Task: estimate the optB88-vdW//r2SCAN+rVV10 result for Co(CO)3(NO) adsorbed on a full inhibitor layer of butanethiol (bound by BuSH → C4H9S* + ½ H2; 5.6 per nm²), less one molecule per cell, on clean TiN(100) surface (A = 1.78 nm² per cell) (remark: not checked against measurements; its electronic state is in doubt; the reference layer relaxed to a lower form).
Answer: molecular adsorption energy (negative if bound) -0.50 eV

Q: What does r2SCAN+rVV10 give for the reaction MoCl5 → MoCl4* + Cl* (opening one of the surface's Si-O bonds) on α-cristobalite SiO2(101) with 4.9 Cl per nm² (1.63 nm² cell) (remark: this method missed its lab check on barriers; a lower path may exist)?
A: The activation barrier (from the adsorbed state) is 3.21 eV and the transition-state energy (relative to the separated reactants) is 2.81 eV.

Task: estimate the HSE06-D3(BJ)//r2SCAN+rVV10 result for the reaction C4H9S* → C4H8 + S* + H* at a full inhibitor layer of butanethiol (bound by BuSH + F* → C4H9S* + HF; 4.2 per nm²) on amorphous HfO2 surface with 6.7 F atoms per nm² (A = 1.19 nm² per cell) (remark: r2SCAN+rVV10 missed its lab check on layers' densities and losses; one patch of a glass that a learned potential made; the slab has a lower form).
Answer: activation barrier 2.44 eV, reaction energy (to the adsorbed products) 1.24 eV, reaction energy (to the separated products) 1.85 eV and desorption energy of the gaseous product 0.61 eV

Q: What does transition-state theory on rev-vdW-DF2//r2SCAN+rVV10 give for the reaction MoO2Cl2 → MoOCl2* + O* at a full inhibitor layer of aniline (bound by aniline → C6H6N* + ½ H2; 2.7 per nm²) on W(110) (clean surface) (cell footprint 1.48 nm², gas pressure set to 10 Pa) (remark: not checked against measurements; a higher saddle may lie on the way; from a constrained structure, not a true saddle; other bonds change too; the product can fall back, so it assumes a further step that takes 1 s; with estimated vibrations)?
A: The log10 of the net rate per site in s⁻¹, ignoring competing reactions (250 °C) is 2.2, the log10 of the net rate per site in s⁻¹, ignoring competing reactions (400 °C) is 1.7 and the log10 of the net rate per site in s⁻¹, ignoring competing reactions (550 °C) is 1.2.

Task: estimate the rev-vdW-DF2//r2SCAN+rVV10 result for the reaction Cu(dmap)2 → Cu(dmap)* + dmap* (Cu(dmap)2 = bis(1-dimethylamino-2-propoxo)copper) on Ru(0001) (clean surface) (A = 1.57 nm² per cell) (remark: not checked against measurements).
Answer: reaction energy (from the separated reactants to the adsorbed products, with the surface annealed) -4.35 eV

Q: What does HSE06-D3(BJ)//r2SCAN+rVV10 give for the reaction [C5H4N]H* + Ru(EtCp)2 → [C5H4N]Ru(EtCp)* + EtCpH (Ru(EtCp)2 = bis(ethylcyclopentadienyl)ruthenium) at a full inhibitor layer of pyridine (bound by pyridine → C5H4N* + H*; 2.0 per nm²), less one molecule per cell, on amorphous MoO3 with 4.1 × 10¹⁴ OH/cm² (model of Mo native oxide) (A = 1.46 nm² per cell) (remark: not checked against measurements; a structure isn't fully relaxed; from a constrained structure, not a true saddle; one patch of a glass that a learned potential made)?
A: The transition-state energy (relative to the separated reactants) is 2.57 eV and the activation barrier (from the adsorbed state) is 3.55 eV.

Task: estimate the transition-state theory on optB88-vdW//r2SCAN+rVV10 result for the reaction [C4H9S]* + Cu(hfac)2 → hfac* + [C4H9S]Cu(hfac) (Cu(hfac)2 = bis(hexafluoroacetylacetonato)copper) at a full inhibitor layer of butanethiol (bound by BuSH → C4H9S* + ½ H2; 6.1 per nm²), less one molecule per cell, on Cu(111) (clean surface) (cell footprint 1.48 nm², gas pressure set to 10 Pa) (remark: not checked against measurements; a surface atom is drawn up, over an unknown barrier; from a constrained structure, not a true saddle; the adsorbed precursor is ionized, so this holds only at about one per cell; the separated products may be too high; with estimated vibrations).
Answer: log10 of the net rate per site in s⁻¹, ignoring competing reactions (150 °C) -9.7, log10 of the net rate per site in s⁻¹, ignoring competing reactions (250 °C) -6.1 and log10 of the net rate per site in s⁻¹, ignoring competing reactions (350 °C) -5.2